First-principles data

PtCu2Al (C2/m); r2SCAN; shortest interatomic contact: 2.553 Å
fluorite-type PtAl2 (Fm-3m), (311) surface, 10.7 Å film; PBEsol; E_vac − E_F: 4.42 eV
Ga4Ca (P-1); r2SCAN; cell parameter a: 4.323 Å; lattice constant b: 4.323 Å; c: 6.070 Å
Cr2ScYO8(100) surface (I-4m2), slab thickness = 10.4 Å; LDA; E_vac − E_F: 5.11 eV
GaZn3La4 (R-3m); r2SCAN; c33: 97.40 GPa; c44: 22.93 GPa; ν_H: 0.275; isotropic aggregate V_P: 3.648 km s⁻¹; v_t (polycrystal): 2.031 km s⁻¹; Debye temperature from elastic constants: 225.8 K
In2GaAl2As5 (Imm2), (010) surface, 6.2 Å film; HISS+SOC; theoretical electronic band gap: 0.97 eV
Pb2SBr2 (R-3m); r2SCANh; theoretical electronic band gap: 2.26 eV
MoW2Nb2(010) surface (Fmm2), slab thickness = 6.8 Å; HISS; E_vac − E_F: 4.86 eV